Computed values

r²SCAN run on CaBiSeS (R3m) finished: volume per atom = 26 Å³/atom
GGA-PBEsol run on Ag2Cu4Al (Imm2) finished: volume per atom = 13 Å³/atom
r²SCAN run on Ti4Pd3Au (Pm) finished: DOS near EF (about ±0.2 eV) = 0.833 states/eV per atom, spin polarization near the Fermi level = 31.92 %, maximum site-projected spin moment = 0.904 Bohr magnetons
HSE run on KScBi2O6 (R3), R3 order with 100% unlike pairs finished: theoretical band-gap energy = 1.6 eV